amorphous Al2O3 with a surface OH density of 7.2 nm⁻², surface O atom (bonded to H and Al, and to Zr of the adsorbate; 0.5 Å below the adsorbate-free surface's top heavy atom) beside reacted ZrCp(NMe2)3 (turned into C11H24N3Zr (with H from the slab, on O)), adsorbate coverage of 0.45 per nm²; PBEsol ΔSCF on r²SCAN+rVV10 geometries (remark: its lab check passed, but had no case like this; one small patch, and a learned potential made the glass; the surface is metastable, as it has a lower form; other products may be lower); O 1s binding energy (referenced to the vacuum level of the adsorbate-free surface, calibrated to one measured line) 537.07 eV; O 1s CLS relative to the substrate component 1.03 eV
hydroxylated (0001) surface of hexagonal La2O3 with 10.0 OH groups per nm², O atom (in HO2; bonded to H and O, and to La of the surface; donating an H bond to O) of the adsorbed product of the step OH* + H2O2 → OOH* + H2O, adsorbate coverage of 0.83 per nm²; r²SCAN ΔSCF on r²SCAN+rVV10 geometries (remark: its lab check passed, but had no case like this; one of several forms of this termination; the surface is metastable, as it has a lower form; the product may have lower forms; a little less sure, as it converged slowly); O 1s binding energy (referenced to the vacuum level of the adsorbate-free surface, calibrated to one measured line) 536.39 eV
hydroxylated wurtzite ZnO(10-10), with 3.0 terminal OH, 3.0 bridging OH and 3.0 H2O per nm², surface O atom (bonded to H, and to Mo of the adsorbate; donating an H bond to O; 2.3 Å above the adsorbate-free surface's top heavy atom) beside reacted MoO2Cl2 (split into ClHMoO3 (with OH from the slab, with no bond to the surface) and Cl (on Zn)), coverage 0.75 per nm²; r²SCAN ΔSCF on r²SCAN+rVV10 geometries (remark: its lab check passed, but had no case like this; other products may be lower; less sure, as electrons probably drifted into a level that the hole pulls down); O 1s binding energy (referenced to the vacuum level of the adsorbate-free surface, calibrated to one measured line) 536.71 eV; O 1s CLS relative to the substrate component 1.76 eV; final-state component of the O 1s CLS (referenced to the substrate line) 0.91 eV
hydroxylated α-cristobalite SiO2(101) (single silanols, 4.9 OH/nm²), surface O atom (bonded to H and Si, and to Sn of the adsorbate; donating an H bond to O; level with the adsorbate-free surface's top heavy atom) beside intact adsorbed SnCl2, adsorbate coverage of 0.61 per nm²; PBEsol ΔSCF on r²SCAN+rVV10 geometries (remark: its lab check passed, but had no case like this); O 1s binding energy (referenced to the vacuum level of the adsorbate-free surface, calibrated to one measured line) 539.15 eV; O 1s CLS relative to the substrate component 1.21 eV
hydroxylated monoclinic ZrO2(-111), with 4.5 bridging OH per nm², O atom (bonded to C, and to Zr of the surface) of intact adsorbed tricarbonyl(1,3-cyclohexadiene)ruthenium, coverage 0.75 per nm²; HSE06 ΔSCF on r²SCAN+rVV10 geometries (remark: its lab check passed, but had no case like this); O 1s binding energy (referenced to the vacuum level of the adsorbate-free surface, calibrated to one measured line) 538.72 eV; O 1s CLS relative to the substrate component 4.09 eV
amorphous Ta2O5 with a surface OH density of 4.7 nm⁻², O atom (in C2H3O2; bonded to C; accepting an H bond from O) of reacted acetic acid (split into C2H3O2 (on Ta) and H (on O)), adsorbate coverage of 0.79 per nm²; r²SCAN ΔSCF on r²SCAN+rVV10 geometries (remark: its lab check passed, but had no case like this; one small patch, and a learned potential made the glass; the surface is metastable, as it has a lower form; other products may be lower); O 1s binding energy (referenced to the vacuum level of the adsorbate-free surface, calibrated to one measured line) 536.28 eV; O 1s CLS relative to the substrate component 1.05 eV; O 1s core-level shift excluding final-state screening, relative to the same line of the substrate -0.33 eV; final-state component of the O 1s CLS (referenced to the substrate line) 1.38 eV
bare Co(0001), O atom (in CO; bonded to C; one of 2 alike) of the adsorbed product of the step Co(C5H5)(CO)* → Co(C5H5)* + CO* (earlier: CoCp(CO)2 dissociates at its bond to CO), coverage 1.19 per nm²; RPBE ΔSCF on r²SCAN+rVV10 geometries (remark: its lab check passed, but had no case like this; the product may have lower forms); O 1s core-level binding energy (CLBE, Fermi-level reference, aligned to one measured peak) 531.97 eV
monoclinic HfO2(-111) hydroxylated to 2.3 bridged and 2.3 terminal OH groups/nm², surface O atom (bonded to 3 Hf, and to Zr of the adsorbate; 1.2 Å below the adsorbate-free surface's top heavy atom) beside the adsorbed product of the step O-Zr(C5H5)(NMe2)2* + H2O → O-Zr(C5H5)(NMe2)(OH)* + HNMe2 (earlier: ZrCp(NMe2)3 binds at O-H and loses NMe2 as HNMe2), adsorbate coverage of 0.76 per nm²; r²SCAN ΔSCF on r²SCAN+rVV10 geometries (remark: its lab check passed, but had no case like this; the product may have lower forms); O 1s binding energy (referenced to the vacuum level of the adsorbate-free surface, calibrated to one measured line) 535.13 eV; O 1s CLS relative to the substrate component -0.07 eV; O 1s core-level shift excluding final-state screening, relative to the same line of the substrate -0.07 eV; final-state component of the O 1s CLS (referenced to the substrate line) 0.00 eV
hydroxylated bixbyite Y2O3(111), with 3.1 bridging OH per nm², surface O atom (bonded to H and 3 Y; 0.7 Å below the adsorbate-free surface's top heavy atom) beside reacted acetylacetone (enol) (split into C5H7O2 (on Y) and H (on O)), coverage 0.52 per nm²; PBEsol ΔSCF on r²SCAN+rVV10 geometries (remark: its lab check passed, but had no case like this; other products may be lower); O 1s binding energy (referenced to the vacuum level of the adsorbate-free surface, calibrated to one measured line) 535.62 eV; O 1s CLS relative to the substrate component 2.47 eV